Computed values

crystal, symmetry, case, method, remark, result
Pt-Ni-Al compound PtNiAl3, P3m1, "(11-20) slab, 8.3 Å film", PBE, -, work function Φ 4.68 eV
W2Se3Te, P3m1, "Nb substituting for W (next to 6 Se), 1 in 8", SevenNet-l3i5 (machine-learned potential), doubtful: it includes the strain energy of another functional's geometry, ΔE_sub -0.74 eV
GeSi2N4(010) surface, P2_1/m, 7.4 Å film, SCAN, -, conduction band minimum below the vacuum level 4.88 eV
Ti2CN, R-3m, -, WC, -, density of states within about 0.4 eV of the Fermi energy 0.317 states/eV per atom